* Na2YPuS4 (P2/m): DFT (r2SCAN) absolute value of the spin moment μ<sub>S</sub> at the Pu site (SOC included) 4.53 μB, total spin moment (SOC included) 4.85 μB per formula unit
* SnScLa (I4/mmm): DFT (r2SCAN) absolute value of the spin moment μ<sub>S</sub> at the La site (SOC included) 0.25 μB, absolute value of the spin moment μ<sub>S</sub> at the Sc site (SOC included) 0.27 μB, total spin moment (SOC included) 1.01 μB per formula unit
* HfMnCsS<sub>3</sub> (Cmcm): DFT (r2SCAN) absolute value of the spin moment μ<sub>S</sub> at the Mn site (SOC included) 3.70 μB, absolute value of the spin moment μ<sub>S</sub> at the Hf site (SOC included) 0.19 μB, total spin moment (SOC included) 4.00 μB per formula unit
* RbNp2F7 (Cmmm): DFT (r2SCAN) absolute value of the spin moment μ<sub>S</sub> at the Np site (SOC included) 3.28 μB
* NiCoZrHf (Amm2): DFT (r2SCAN) absolute value of the spin moment μ<sub>S</sub> at the Co site (SOC included) 0.80 μB
* AlFePu (C2/m): DFT (r2SCAN) absolute value of the spin moment μ<sub>S</sub> at the Pu site (SOC included) 4.17 μB, absolute value of the spin moment μ<sub>S</sub> at the Fe site (SOC included) 2.07 μB, total spin moment (SOC included) 3.25 μB per formula unit
* PaCa<sub>3</sub>Na<sub>2</sub>Se<sub>6</sub> (C2/m): r²SCAN+rVV10 absolute value of the spin moment μ<sub>S</sub> at the Pa site (SOC included) 0.90 μB, total spin moment (SOC included) 0.94 μB per formula unit
* NiLi<sub>2</sub>Na<sub>2</sub>TeO<sub>6</sub> (C2): r²SCAN+U absolute value of the spin moment μ<sub>S</sub> at the Ni site (SOC included) 1.69 μB
* IrCo<sub>3</sub>Hf<sub>4</sub> (R-3m): DFT (r2SCAN) absolute value of the spin moment μ<sub>S</sub> at the Co site (SOC included) 1.56 μB, absolute value of the spin moment μ<sub>S</sub> at the Ir site (SOC included) 0.22 μB, total spin moment (SOC included) 3.87 μB per formula unit
* Np<sub>2</sub>CeSr<sub>3</sub>N<sub>6</sub> (C2/m): DFT (r2SCAN) absolute value of the spin moment μ<sub>S</sub> at the Np site (SOC included) 2.46 μB
* Rb2LiCmI6 (Fm-3m): r²SCAN+rVV10 abs(m<sub>s</sub>) on Cm (SOC) 6.64 μB
* Pt<sub>2</sub>PdCo (R3m): DFT (r2SCAN) absolute value of the spin moment μ<sub>S</sub> at the Co site (SOC included) 2.27 μB, absolute value of the spin moment μ<sub>S</sub> at the Pd site (SOC included) 0.33 μB, absolute value of the spin moment μ<sub>S</sub> at the Pt site (SOC included) 0.36 μB, total spin moment (SOC included) 3.17 μB per formula unit
* UCs<sub>2</sub>Br<sub>4</sub>F<sub>2</sub> (C2/m): r²SCAN+U absolute value of the spin moment μ<sub>S</sub> at the U site (SOC included) 1.50 μB, total spin moment (SOC included) 1.90 μB per formula unit
* SnNbMg<sub>14</sub> (Amm2): DFT (r2SCAN) absolute value of the spin moment μ<sub>S</sub> at the Nb site (SOC included) 1.57 μB
* AuPtV<sub>6</sub> (Pm-3): DFT (r2SCAN) absolute value of the spin moment μ<sub>S</sub> at the V site (SOC included) 0.86 μB
* Cm<sub>6</sub>HfO<sub>12</sub> (R-3): DFT (r2SCAN) abs(m<sub>s</sub>) on Cm (SOC) 5.91 μB, total spin moment (SOC included) 38.94 μB per formula unit
* KPaBr5 (C2/c): r²SCAN+rVV10 absolute value of the spin moment μ<sub>S</sub> at the Pa site (SOC included) 0.89 μB
* Sc<sub>2</sub>CeLi<sub>3</sub>Te<sub>6</sub> (C2/m): r²SCAN+rVV10 absolute value of the spin moment μ<sub>S</sub> at the Ce site (SOC included) 1.03 μB
* Co<sub>4</sub>FeHf (F-43m): DFT (r2SCAN) absolute value of the spin moment μ<sub>S</sub> at the Hf site (SOC included) 0.36 μB, absolute value of the spin moment μ<sub>S</sub> at the Fe site (SOC included) 3.10 μB, absolute value of the spin moment μ<sub>S</sub> at the Co site (SOC included) 1.70 μB, total spin moment (SOC included) 8.66 μB per formula unit
* MnTeCl6 (C2/m): r²SCAN+U+rVV10 absolute value of the spin moment μ<sub>S</sub> at the Mn site (SOC included) 4.50 μB
* NpSc<sub>2</sub>Cs<sub>3</sub>Te<sub>6</sub> (C2/m): r²SCAN+rVV10 absolute value of the spin moment μ<sub>S</sub> at the Np site (SOC included) 3.68 μB
* Mn<sub>2</sub>Tl<sub>3</sub>Br<sub>8</sub> (C2/m): r²SCAN+U+rVV10 absolute value of the spin moment μ<sub>S</sub> at the Mn site (SOC included) 4.27 μB, total spin moment (SOC included) 9.01 μB per formula unit
* Ni<sub>2</sub>Fe<sub>3</sub>SbP<sub>6</sub>O<sub>24</sub> (R3): r²SCAN+U absolute value of the spin moment μ<sub>S</sub> at the Ni site (SOC included) 1.76 μB, absolute value of the spin moment μ<sub>S</sub> at the Fe site (SOC included) 4.02 μB, total spin moment (SOC included) 1.00 μB per formula unit
* BiGdTe<sub>3</sub> (R3m): r²SCAN+rVV10 absolute value of the spin moment μ<sub>S</sub> at the Gd site (SOC included) 7.01 μB
* CoUP<sub>2</sub> (P4/nmm): DFT (r2SCAN) absolute value of the spin moment μ<sub>S</sub> at the U site (SOC included) 1.87 μB, absolute value of the spin moment μ<sub>S</sub> at the Co site (SOC included) 0.35 μB, total spin moment (SOC included) 2.51 μB per formula unit
* SnCo<sub>2</sub>Ti<sub>2</sub> (R-3m): DFT (r2SCAN) absolute value of the spin moment μ<sub>S</sub> at the Ti site (SOC included) 0.56 μB, absolute value of the spin moment μ<sub>S</sub> at the Co site (SOC included) 1.36 μB, total spin moment (SOC included) 1.04 μB per formula unit
* Mo<sub>2</sub>TaTe<sub>2</sub>Se<sub>4</sub> (P3m1): r²SCAN+rVV10 absolute value of the spin moment μ<sub>S</sub> at the Ta site (SOC included) 0.00 μB, total spin moment (SOC included) 0.00 μB per formula unit
* RuCoBiO<sub>6</sub> (P312): r²SCAN+U absolute value of the spin moment μ<sub>S</sub> at the Ru site (SOC included) 1.22 μB, total spin moment (SOC included) 2.07 μB per formula unit
* Ir<sub>7</sub>Ru<sub>4</sub>Fe (P-1): DFT (r2SCAN) absolute value of the spin moment μ<sub>S</sub> at the Fe site (SOC included) 3.14 μB
* PuNiCdO<sub>6</sub> (C2/c): r²SCAN+U absolute value of the spin moment μ<sub>S</sub> at the Ni site (SOC included) 0.99 μB, absolute value of the spin moment μ<sub>S</sub> at the Pu site (SOC included) 1.13 μB, absolute value of the spin moment μ<sub>S</sub> at the O site (SOC included) 0.10 μB
* Mn<sub>2</sub>PbCs<sub>3</sub>Br<sub>9</sub> (P-3m1): r²SCAN+U+rVV10 absolute value of the spin moment μ<sub>S</sub> at the Mn site (SOC included) 4.52 μB
* GaPtEu (Pnma): DFT (r2SCAN) absolute value of the spin moment μ<sub>S</sub> at the Eu site (SOC included) 6.66 μB